First-principles data

Calculations on trigonal Sn2CGe [P3m1] (under uniaxial strain of +1% in the [0001] direction) with PBE yield a density of states within about 0.2 eV of the Fermi level of 0.247 states/eV per atom, a mean Fermi velocity of 3.906 10⁵ m/s, an energy relative to the unstrained cell of 1.009 meV/atom and a uniaxial stress, positive in tension of 1.321 GPa.
Calculations on rhombohedral RuCo3 [R-3m] (-2% (0001) biaxial strain) with PBEsol yield a density of states within about 0.2 eV of the Fermi level of 1.323 states/eV per atom, a mean Fermi velocity of 3.137 10⁵ m/s, a spin polarisation near the Fermi level of -33.00 %, a largest spin moment on one atom of 1.589 μB, an energy relative to the unstrained cell of 17.52 meV/atom and a mean in-plane stress, positive in tension of -13.01 GPa.
With PW91, we obtain for B33 ZrNi [Cmcm] (at 5 gigapascals) a density of states within about 0.2 eV of the Fermi level of 0.699 states/eV per atom and a mean Fermi velocity of 3.179 10⁵ m/s.
With AM05, we obtain for ZrV2N3 [I4/mmm] a density of states within about 0.2 eV of the Fermi level of 0.656 states/eV per atom.
With PBE+D3(BJ), we obtain for Zr2P3I3 [Pm] a density of states within about 0.2 eV of the Fermi level of 0.215 states/eV per atom.
With r2SCAN, we obtain for trigonal ZrNb2N3 [P-3m1] (lattice fixed to that of TaNb2N3) a density of states within about 0.2 eV of the Fermi level of 0.411 states/eV per atom.
With TPSS, we obtain for monoclinic RhCu2Al6 [C2/m] (at 15 gigapascals) (remark: doubtful) a density of states within about 0.2 eV of the Fermi level of 0.257 states/eV per atom.
Calculations on monoclinic CrAlB3 [Cm] (-3% (001) biaxial strain) with PBE (remark: doubtful) yield a density of states within about 0.2 eV of the Fermi level of 0.175 states/eV per atom.